Simulation summary

Compound; Symmetry; System; Method; Remark; Result
NbSi2; #180; freestanding [2-1-10]-oriented nanowire, 0.84 nm in diameter,, 18 atoms per unit cell, composition Nb6Si12, T = 300 K, transport along the wire axis; r²SCAN; "not checked against measurements; partly reconstructed from the ideal cut"; "G_ball (ΔEF = -0.2 eV) 3.39 G₀; G_ball (ΔEF = -0.1 eV) 4.62 G₀; G_ball (ΔEF = +0.1 eV) 2.19 G₀; G_ball (ΔEF = +0.2 eV) 2.95 G₀"
pristine cobalt (0001) substrate; -; "surface Co atom (bonded to 9 Co, and to F of the adsorbate; 0.2 Å above the adsorbate-free surface's top heavy atom; one of 6 alike) beside reacted MoF6 (split into F5Mo (on Co) and F (on Co)), θ = 1.19 nm⁻²"; r²SCAN ΔSCF on r²SCAN+rVV10 geometries; "its lab check passed, but had no case like this; its calibration, in a metal, may not carry over; other products may be lower; about the mean of a spin-split line"; binding energy Eb of the cobalt 2p3/2 level with respect to the Fermi energy after calibration to one experimental line 778.24 eV
polar orthorhombic (Pca21) HfO2 with La on 12.5% of the cation sites, Ge on 6.25% of the cation sites and compensating vacancies on 3.12% of the O sites; -; stress-free, one quasi-random Hf26La4Ge2O62 cell, single domain, axis 1 the long one and 3 along the polarization as counted from fluorite; HSE; "not checked against measurements; the polar phase is strongly distorted"; "piezoelectric coefficient e33 -1.31 C m⁻²; piezoelectric coefficient e31 -1.90 C m⁻²; piezoelectric coefficient e32 -0.60 C m⁻²; piezoelectric coefficient e15 -0.21 C m⁻²; piezoelectric coefficient e24 0.65 C m⁻²"
alpha-MoSi2; I4/mmm; Re on Mo's site; GGA-PBEsol; not checked against measurements; "P_min, lowest principal value of the elastic dipole tensor Pij (P > 0 for expansion) -4.9 eV; intermediate eigenvalue of the elastic dipole tensor (positive for lattice expansion) -0.7 eV; P1 (elastic dipole principal values ordered P1 ≥ P2 ≥ P3, positive for dilatation of the crystal) -0.7 eV"
complexation reaction [LaF(H2O)8]²⁺ + F⁻ → [LaF2(H2O)6]⁺ + 2 H2O in water; -; -; ωB97M-V/SMD//B3LYP-D4 with no outer waters; "this method missed its lab check; the method's mean absolute error on like measurements is 8.1 log units"; "log₁₀ K_bind (25 °C) 13.9; standard molar Gibbs energy of reaction at 25 °C -79.1 kJ/mol"
methyl-terminated amorphous SiO2 with residual OH (2.8 Si-CH3 and 1.4 OH per nm²), a model of SiOCH; -; acetylacetone (enol) adsorbed, surface cell area 1.45 nm²; transition-state theory on optB88-vdW//r²SCAN+rVV10; "not checked against measurements; one patch of a glass that a learned potential made; the slab may have a lower form"; "Arrhenius desorption activation energy of the intact molecule at 250 °C 0.89 eV; base-10 logarithm of the rate constant for desorption of the intact molecule in s⁻¹ at 150 °C 6.8; base-10 logarithm of the rate constant for desorption of the intact molecule in s⁻¹ at 250 °C 8.9; base-10 logarithm of the rate constant for desorption of the intact molecule in s⁻¹ at 350 °C 10.3; base-10 logarithm of the rate constant for desorption of the intact molecule in s⁻¹ at 450 °C 11.2"
W; #229; random substitution of tungsten by silicon, defect-to-lattice-site ratio 6.0:100; GGA-PBEsol; -; "typical nearest-neighbor distance d(Si–Si) 3.30 Å; typical shortest Si–W distance for each Si atom 2.68 Å; typical nearest-neighbor distance d(W–W) 2.70 Å"
Zn(C2H5)F* → ZnF* + C2H5* on Ir(111); -; -; rev-vdW-DF2; -; "breaking Zn-C bond distance at the TS 2.07 Å; transition-state imaginary-mode wavenumber with immobile slab atoms, sign dropped 115 cm-1; q_Bader(ads) at the TS -0.01 e; ZPE correction to the forward barrier -0.02 eV"
CH3C(CH)CH/Mo3Si(110) (Si-terminated); -; -; rev-vdW-DF2; this method missed its lab check; formation energy with CH4(g) and H2(g) as reference states 3.20 eV
first intermediate in the aqueous cleavage of the Si-F bond of SiH2(SiH3)-F (a cluster model of silicon after a halogen's etch) by water; -; "3 further explicit waters, in pure water, associative path; at this point: adduct"; ωB97M-V/SMD//B3LYP-D4; -; "Si-F Wiberg bond order (bond to the leaving group) 0.50; IAO partial charge of the central Si 0.90 e; IAO charge on the leaving F -0.65 e; Si-O Wiberg bond order (new bond) 0.23"
amorphous InGaZnO4 of low density (5.24 g/cm³); -; O atom (neighbours Ga at 1.94 Å (which has 5 O), Zn at 1.97 Å (4 O), Zn at 2.09 Å (4 O), In at 2.16 Å (5 O)), defect-free, quenched sample 1, 1 eV broadening, energy scale calibrated to ZnO's measured peak; LAK with a full core hole on r²SCAN geometries; "such values missed their lab check; a learned potential made the glass"; "O K-edge onset energy (σ = 0.25 Mb) 531.78 eV; E_centroid (O K-edge XAS, 528–548 eV) 538.80 eV; O K-edge XAS peak position (1st of 3 peaks) 534.0 eV; O K-edge absorption peak energy (2nd of 3 peaks) 537.1 eV; O K-edge XAS peak energy E_peak (3rd of 3) 541.5 eV"
one H2 molecule on free-standing monolayer 1H-MoS2 with one S vacancy in the upper face; -; -; rev-vdW-DF2 on r²SCAN+rVV10 geometries; "r2SCAN+rVV10 missed its lab check on the few such cases measured; the molecule can also react with the sheet"; adsorption energy (in its physisorption well on the upper side, negative if bound) -0.070 eV
RuH(PF2)2(PF3)2* → RuH(PF2)(PF3)2* + PF2* on Ru(0001); -; -; rev-vdW-DF2; "the saddle has no imaginary mode on a rigid slab; the path may not begin at the reactant's pose"; "breaking Ru-P bond distance at the TS 2.86 Å; q_Bader(ads) at the TS -0.51 e; ZPE correction to the forward barrier -0.03 eV"
gaseous SnMe3(NH2); -; name: amidotrimethyltin; r²SCAN-D4//ωB97X-D3(BJ); not checked against measurements; "vertical ionization energy 8.43 eV; adiabatic ionisation energy 7.94 eV"
VSi2 (11-22); #180; outer planes as cut: VSi2/VSi2/VSi/Si at depths of 0.0/0.3/1.5/1.6 Å; optB88-vdW//rev-vdW-DF2; not checked against measurements; surface formation energy 2.18 J/m2
the gas-phase oxidative addition PtCl2(CO)2 + CH4 → PtH(CH3)Cl2(CO)2; -; -; CCSD(T)//ωB97X-D3(BJ); "the same calculation in ωB97M-V missed its lab check on activation energies; its basis overbinds saddles with such heavy atoms, so the barrier is probably too low"; H(TS) − H(separated reactants) at 298 K on the singlet (S = 0) surface 211.2 kJ/mol